compound; space group; case; theory; remark; distance from Pt to C (the 4 nearest C) [Å]; stretching force constant between Pt and C (the 4 nearest C) [eV/Å²]
cubic carbon (C); Fd-3m, cubic; Pt on a lattice site (PtC), charge +2; HSE; from a small supercell, whose images affect the defect strongly; 1.84; 31.0